Computed values

NaYZr₂O₆ in No. 225 by optB88-vdW (remark: doubtful) → hole eff. mass (directional harmonic avg.) 1.333 m_0